PBEsol predicts that zinc blende GaSb [No. 216] has a directionally averaged lattice thermal conductivity κ_L at 300 K of 33.42 W/m-K and a mean κ_lat of the monoisotopic crystal at T = 300 K of 34.36 W/m-K. Measurements on GaSb (F-43m) find a thermal conductivity of 32 W/(m K).

PBEsol gives ScZn2Al [P4/mmm] (on the lattice of ScZn2Ga) an in-plane ρλ product of 9.051 10⁻¹⁶ Ω m² and a ρ_0λ along c of 8.374 10⁻¹⁶ Ω m².

PBEsol gives In4Al2As3Sb3 [P3m1] (on the lattice of In4Ga2As3Sb3) (remark: without LO-TO splitting) a highest Γ-point phonon frequency of 331 cm⁻¹.

PBEsol predicts that MgHg5ZnTe7 [No. 160] has an elastic stiffness constant C44 of 12.31 GPa, an isotropic Poisson ratio (VRH) of 0.347, a longitudinal sound speed in the polycrystalline material of 2.929 km s⁻¹, a polycrystalline transverse sound velocity of 1.416 km s⁻¹ and a Debye temperature derived from elastic moduli of 147.1 K.

rVV10 gives Sn3TiS2Se3 [No. 156] an elastic stiffness constant C33 of 33.02 GPa, an elastic stiffness constant C44 of 6.98 GPa and an isotropic Poisson ratio (VRH) of 0.327.

PET-OMAD-S+D3(BJ) (machine-learned potential) gives Ag2CdGeTe4 [No. 121] (remark: without LO-TO splitting) a highest Γ-point phonon frequency of 226 cm⁻¹.

TPSS gives GaAl4As2Bi3 [No. 119] a V/N of 28.9 Å^3/atom.

PBEsol predicts that Ca2PdAu [No. 225] (under biaxial strain of +1% in the (110) plane) has a D(E) averaged from about 0.2 eV below to about 0.2 eV above E_F of 0.465 states/eV per atom, a mean magnitude of the group velocity on the Fermi surface of 6.854 10⁵ m/s, a ΔE vs. the undeformed cell of 1.369 meV per atom and a mean in-plane stress (negative in compression) of 0.953 GPa.